{"formula": "C49-TiSi₂", "case": "antimony incorporated on the silicon sublattice (12-fold site), 25% Sb substitution", "xc": "LDA (VWN)", "D(E) averaged from about 0.4 eV below to about 0.4 eV above E_F [states/eV per atom]": 0.557}
{"formula": "Ge₃C", "sg": "P3m1, No. 156", "case": "(11-20) surface, t_film = 7.2 Å", "xc": "DFT-PBEsol", "surface energy per unit area [J m⁻²]": 0.6}
{"formula": "ZrScHg6", "sg": "P-6m2", "case": "neutral Zr-on-Hg antisite (site 1 of 2), 24-atom cell, from the pure elements", "xc": "DFT-PBEsol", "formation enthalpy [eV]": 0.3}
{"formula": "SrAlGe", "sg": "P-6m2", "xc": "DFT (r2SCAN)", "remark": "doubtful: it includes the strain energy of another functional's geometry", "enthalpy of formation [eV per atom]": -0.5}
{"formula": "Hf3ZrSe8", "sg": "C2/m", "case": "sheet, 1 layer", "xc": "DFT (LDA)", "EA [eV]": 5.3}
{"formula": "Al4HfTiO10", "sg": "Amm2", "case": "N substituting for O (next to 2 Al and 2 Hf), 5% N", "xc": "DFT (r2SCAN)", "M_tot per cell [μ_B]": 0.999, "largest local spin magnetic moment μ_spin [μ_B]": 0.525}
{"formula": "Ag2Ta2S3Te3", "sg": "Amm2", "case": "Pb substituting for Ag, 1 in 6", "xc": "DFT-PBE", "lattice parameter a [Å]": 8.465, "length of lattice vector b [Å]": 3.570, "c lattice constant [Å]": 15.36, "⟨d⟩ from the doped site to its 2 NNs [Å]": 2.823, "relative change in mean atomic volume [%]": 2.917}
{"formula": "YZrCo₆B₄", "sg": "P6/mmm, No. 191", "xc": "MACE-MPA-0 (machine-learned potential)", "elastic-constant Debye temperature T_D [K]": 596.6}
{"formula": "Ru₂Pt", "sg": "Immm, No. 71", "case": "(001) surface, t_film = 4.1 Å", "xc": "DFT (LDA)", "remark": "doubtful: it includes the strain energy of another functional's geometry", "surface energy per unit area [J m⁻²]": 3.7}
{"formula": "1T-PtTe₂", "case": "bismuth incorporated on the tellurium sublattice, sublattice concentration 1/18", "xc": "r²SCAN+D3(BJ)", "energy of substitution [eV]": 0.0}
{"formula": "rock salt NaBr", "case": "(001) surface, t_film = 11.9 Å", "experimental value": "bulk NaBr (rock-salt, Fm-3m): band gap = 7.5 eV (approximate)", "xc": "HSE06@PBE", "theoretical E_gap [eV]": 5.4}
{"formula": "Y₂HfSiO₇", "sg": "Cm, No. 8", "case": "(010) surface, t_film = 13.8 Å", "xc": "HSE06@PBE", "EA [eV]": 1.4}
{"formula": "Ir", "case": "neutral interstitial iridium, 27-atom supercell, referenced to the pure elements", "xc": "DFT-PBEsol", "formation enthalpy [eV]": 11.7}
{"formula": "Ni4GeSi", "sg": "Pmn21", "case": "(100) surface, 5.6 Å film", "xc": "r²SCAN+SOC", "work function [eV]": 4.9}
{"formula": "SnS₂", "sg": "I-42d, No. 122", "case": "(110) surface, t_film = 13.6 Å", "experimental value": "bulk SnS2 (CdI2 type (C6), P-3m1): smallest direct gap = 2.88 eV (direct transition, optical absorption)", "xc": "WC", "theoretical direct gap E_g,dir [eV]": 1.340}
{"formula": "BiSbTe₃", "sg": "R3m, No. 160", "xc": "PBE+D3(BJ)", "atomic volume [Å³ per atom]": 33}
{"formula": "GaAlAsSb", "sg": "R3m, No. 160", "xc": "PET-MAD-S 1.6 (machine-learned potential)", "bulk modulus B_0 [GPa]": 59}
{"formula": "Heusler FeCo₂Ge", "case": "(110) surface, t_film = 8.0 Å", "xc": "DFT-PBE", "D(E) averaged from about 0.2 eV below to about 0.2 eV above E_F [states/eV per atom]": 0.521, "spin polarization around the Fermi energy [%]": -17.87, "largest local spin magnetic moment μ_spin [μ_B]": 3.019}
{"formula": "HfZrO4", "sg": "I-4m2", "xc": "DFT-PBEsol", "theoretical largest energy gap near the Fermi level [eV]": 4.078, "theoretical ε(lowest unoccupied) − ε(highest occupied) [eV]": 4.078}
{"formula": "CdZrCSe", "sg": "P3m1, No. 156", "case": "(11-20) surface, t_film = 8.0 Å", "xc": "DFT (LDA)", "EA [eV]": 3.8}
{"formula": "Ag₄Sb₄Se₇S", "sg": "R3m, No. 160", "xc": "PET-OMat-S (machine-learned potential)", "enthalpy of formation [eV per atom]": -0.2}
{"formula": "SnSiO₄", "sg": "C222₁, No. 20", "case": "(110) surface, t_film = 10.2 Å", "xc": "DFT-PBEsol", "EA [eV]": 5.8}
{"formula": "PtPdGeSi", "sg": "Pmc21", "case": "(010) surface, 6.2 Å film", "xc": "DFT-PBE", "nearest-neighbor distance averaged over all atoms [Å]": 2.396, "extent of the slab's atomic coordinates along the surface normal [Å]": 4.792, "shortest interatomic contact [Å]": 2.327}
{"formula": "nitratine (NaNO3)", "sg": "R-3c", "case": "Hg substituting for Na, 1 in 8", "xc": "DFT-PBE", "energy of substitution [eV]": 4.2}
{"formula": "Mo₃TeSe₅", "case": "2D sheet", "xc": "PW91", "theoretical E_gap [eV]": 1.5}
{"formula": "Zn₂STe", "sg": "P3m1, No. 156", "case": "(11-20) surface, t_film = 8.1 Å", "xc": "DFT-PBEsol", "EA [eV]": 3.5}
{"formula": "WMoS3Se", "sg": "Cm", "case": "sheet, 2 layers", "xc": "vdW-DF-cx", "remark": "doubtful", "EA [eV]": 4.8}
{"formula": "CdZnTe₂", "sg": "P3m1, No. 156", "case": "(11-20) surface, t_film = 6.8 Å", "xc": "DFT-PBE", "EA [eV]": 3.6}
{"formula": "NbRuCoAl", "sg": "P4mm, No. 99", "case": "(110) surface, t_film = 8.7 Å", "xc": "DFT-PBE", "work function [eV]": 4.6}
{"formula": "Ti2HfCN2", "sg": "Imm2", "xc": "PET-OMat-S (machine-learned potential)", "remark": "without LO-TO splitting", "highest-frequency Γ mode without LO–TO splitting [cm-1]": 656}
{"formula": "Fe₂CoRh", "sg": "Fm-3m, No. 225", "xc": "DFT-PBEsol", "net magnetic moment μ [μ_B/atom]": 2.1}
{"formula": "Al₂CO", "sg": "P-6m2, No. 187", "case": "neutral vacant carbon site, 32-atom supercell, referenced to the pure elements", "xc": "DFT (LDA)", "remark": "doubtful: it includes the strain energy of another functional's geometry", "formation enthalpy [eV]": 4.3}